{"formula": "amorphous InGaZnO_x (In/Ga/Zn molar ratio 5/1/6)", "case": "O atom (neighbours Zn at 1.93 Å (which has 3 O), Zn at 2.03 Å (4 O), In at 2.06 Å (4 O), Zn at 2.15 Å (4 O); 2.59 Å from the defect) at interstitial H (charge -1; as H on metal; nearest metals Zn at 1.7 Å, Zn at 1.7 Å, Zn at 1.8 Å, In at 2.9 Å and Zn at 3.3 Å)", "xc": "LAK on r²SCAN geometries", "remark": "such values missed their lab check; a learned potential made the glass; usually not the lowest form at this charge; includes a lasting rearrangement of the glass", "nuclear quadrupole coupling constant C_Q of ¹⁷O [MHz]": -2.04, "ηQ": 0.75}
{"formula": "Rh_Ru in a-Ru50Ti50", "case": "average over sites", "xc": "PBEsol on r²SCAN geometries", "remark": "not checked against measurements; a learned potential made the glass", "energy of substitution with Rh and Ru chemical potentials taken from the bulk elements [eV]": -0.49}
{"formula": "non-crystalline SiO2 with 4.1 surface OH groups per square nanometer", "case": "reaction O-H* + Ru(EtCp)2 → O-Ru(EtCp)* + EtCpH (Ru(EtCp)2 = bis(ethylcyclopentadienyl)ruthenium) at a full inhibitor layer of butanoic acid (bound by nPrCOOH + OH* → C4H7O2* + H2O; 3.4 per nm²), lateral cell area 1.45 nm², under 10 Pa of gas", "xc": "transition-state theory on ωB97M-V//r²SCAN+rVV10", "remark": "not checked against measurements; a higher saddle may lie on the way; one patch of a glass that a learned potential made; the slab has a lower form; with estimated vibrations", "log10 of the net turnover frequency in s⁻¹ at 150 °C, neglecting competing reactions": -42.3, "log10 of the net turnover frequency in s⁻¹ at 250 °C, neglecting competing reactions": -34.9, "log10 of the net turnover frequency in s⁻¹ at 350 °C, neglecting competing reactions": -29.8}
{"formula": "oxidative addition Rh(CH2CHCH2)(CO)2(g) + H2(g) → RhH2(CH2CHCH2)(CO)2(g)", "xc": "PBE0-D3(BJ)//ωB97X-D3(BJ)", "remark": "the same calculation in ωB97M-V missed its lab check on activation energies", "TS enthalpy at 298 K relative to separated reactants (singlet pathway, step 1 of 2) [kJ mol⁻¹]": 34.9}
{"formula": "isolated W atom on defective free-standing ML 1T-SnS2 (one V_S, upper S sublayer)", "case": "adsorption site on approach from below", "xc": "r²SCAN+rVV10", "remark": "this method missed its lab check", "height above the mid-plane of the sheet [angstrom]": -2.51}
{"formula": "a-InGaZnO4 at a low density of 5.24 g/cm³", "case": "Ga atom (neighbours O at 1.81, 1.84 and 1.92 Å; nearest metal In at 2.99 Å; 1.82 Å from the defect) with the most spin in its sphere at an O vacancy (charge +1; the missing O was bonded to 2 Ga and 1 Zn; nearest metals Ga at 1.8 Å, Ga at 1.8 Å, Zn at 2.2 Å, Ga at 3.2 Å and In at 3.4 Å)", "xc": "HSE06 on r²SCAN geometries", "remark": "a learned potential made the glass; this form is never the stable one in HSE06", "s-like net spin within the atom's PAW radius [electrons]": 0.066, "p-orbital spin population in the atom's PAW sphere [electrons]": 0.080, "d spin density integrated over the atom's PAW sphere [electrons]": 0.016}
{"formula": "loss of one H atom from adsorbed CH2 to the Ru(10-11) surface, leaving CH* and H*", "xc": "harmonic transition-state theory on optB88-vdW//rev-vdW-DF2", "remark": "the same calculation in rev-vdW-DF2 missed its lab check on barriers", "base-10 logarithm of the forward reaction rate constant in s⁻¹ at 200 °C": 12.0, "base-10 logarithm of the forward reaction rate constant in s⁻¹ at 300 °C": 12.2, "base-10 logarithm of the forward reaction rate constant in s⁻¹ at 400 °C": 12.3, "log10(k_rev/s⁻¹) at 300 °C, per site at unit coverages": 4.2}
{"formula": "wurtzite BeO", "case": "Cl_O, charge state +1, free-carrier scattering neglected, defect concentration 1 × 10²⁰ cm⁻³, directionally averaged", "xc": "r²SCAN + T-matrix and Boltzmann transport", "remark": "this method missed its lab check on dopants that give free carriers; the defect's scattering is probably a little low", "lattice thermal conductivity at 300 K with defect scattering from force-constant changes only [W m-1 K-1]": 239}
{"formula": "AlN(0001) with θ(NH2) = 0.75 and θ(NH3) = 0.25 per top-layer Al atom", "case": "HfI4 adsorbed, 1.00 nm² supercell", "xc": "r²SCAN+rVV10", "remark": "not checked against measurements; the polar slab has an unscreened field", "adsorption energy for molecular (undissociated) adsorption, negative if favourable [eV]": -1.69}
{"formula": "the gas-phase dissociative electron attachment e⁻ + PbCl2 → PbCl⁻ + Cl", "xc": "ωB97M-V//ωB97X-D3(BJ)", "remark": "not checked against measurements", "thermochemical threshold at 0 K [eV]": 2.17}
{"formula": "GaAs (111)A (clean, 2x2 reconstruction)", "case": "neutral In atom on Ga's site, 1.66 nm² surface cell", "xc": "r²SCAN+rVV10", "Bader charge of the In atom (in the top atomic layer) [e]": 0.71, "Bader charge of the In atom (in the third atomic layer) [e]": 0.78, "Bader charge of the In atom (in the fifth atomic layer) [e]": 0.82}
{"formula": "Os", "sg": "P63/mmc", "case": "dissolved Co", "xc": "optB86b-vdW on r²SCAN geometries", "remark": "the same calculation in r2SCAN missed its lab check on differences between solutes", "equilibrium vacancy-mechanism diffusion activation energy Q, measured from its lowest-energy site [eV]": 5.89}
{"formula": "clean W(110) vs. a-Si3N4 bearing 4.3 NH2/nm² and 4.3 NH/nm²", "case": "initial uptake of Mo(CO)6 after the inhibitor butanal (100 Pa; a full layer wherever it stays), precursor partial pressure 10 Pa", "xc": "transition-state theory on rev-vdW-DF2//r²SCAN+rVV10 (no better than guessing on published processes)", "remark": "this method missed its lab check on sticking probabilities; first steps on ideal surfaces, not a film's selectivity; one patch of a glass that a learned potential made; the slab has a lower form; this approach missed its lab check on selectivity; uptake on W(110) is rough", "lg of the substrate-to-substrate uptake rate ratio, W(110) divided by Si3N4, T = 150 °C": -6.7, "lg of the substrate-to-substrate uptake rate ratio, W(110) divided by Si3N4, T = 250 °C": -6.0}
{"formula": "β-Si3N4", "sg": "P63/m", "case": "Fe on Si's site, charge +1, spin 5/2, about Cs symmetry", "xc": "DD-PBE0 on HSE06 geometries", "remark": "a state with opposed spins is lower; not HSE06's ground state", "total spin population on the Fe atoms [electrons]": 3.82, "total spin population on the N atoms [electrons]": 1.06, "total spin population on the Si atoms [electrons]": 0.12}
{"formula": "Si-doped polar orthorhombic ZrO2 (Pca2₁) with Si on 6.25% of cation sites", "case": "Zr30Si2O64 SQS supercell, one configuration, matched to the polar phase's (001) plane at 0% biaxial strain, own lowest-energy orientation", "xc": "DFT (LDA)", "remark": "not checked against measurements", "minimum pseudocubic lattice parameter [angstrom]": 5.004, "intermediate edge length of the pseudocubic cell [angstrom]": 5.005, "maximum pseudocubic lattice parameter [angstrom]": 5.237}
{"formula": "step ZnCl(ad) + H(ad) → HCl(ad) + Zn(ad) on the W (110) facet", "xc": "rev-vdW-DF2", "remark": "this method puts whole depositions too far uphill", "reaction energy at infinite separation of the adsorbed species [eV]": 1.85}